DFT results

Task: estimate the PBE0@PBE result for InGaY$_{2}$N$_{4}$ [P$\bar{4}$2m] (biaxially strained by -1.5% in the (100) plane).
Answer: theoretical direct gap E$_{g}$,dir 2.223 eV

Task: estimate the DFT (PBEsol) result for Al$_{2}$PAs [R3m] (biaxially strained by -1% in the (0001) plane).
Answer: theoretical direct gap E$_{g}$,dir 2.083 eV

Q: What does PBE+D3 give for CdZn5S5Se [P3m1] (+1% biaxial strain in the (11-20) plane)?
A: The theoretical direct gap E$_{g}$,dir is 1.331 eV.

Task: estimate the HSE06@PBE result for Bi$_{2}$MoO$_{6}$ [Cmce] (under 4 GPa) (remark: doubtful: the step to a band edge, which was taken from another method's bands, may not hold here).
Answer: theoretical direct gap E$_{g}$,dir 0.977 eV